Calculated properties

K2LiPuCl6 (P21/c) by r2SCAN+U -> Li–Cl nearest-neighbor distance 2.56 Å, Pu–Cl nearest-neighbor distance 2.72 Å, K–Cl nearest-neighbor distance 3.15 Å
YMgAl3 (Cmcm) by r²SCAN -> ⟨V_Bader⟩(Y) 16.6 Å3, ⟨V_Bader⟩(Mg) 7.6 Å3, ⟨V_Bader⟩(Al) 26.3 Å3
CaEuPb2 (P4/mmm) by r²SCAN -> interband contribution to ε_2 at 3 eV 9.7, interband contribution to ε_2 at 5 eV 7.0
LiTl2CoF6 (Immm) by r2SCAN+U shifted to the HSE06 gap -> n_∞ 1.87, optical dielectric constant 3.50, RI at 589 nm 2.10, direct-transition absorption onset at α = 1 × 10⁴ cm⁻¹ 2.15 eV, calculated energy difference ΔE (absorption onset minus band gap) 0.18 eV, direct-transition absorption onset at α = 10 × 10⁴ cm⁻¹ 2.41 eV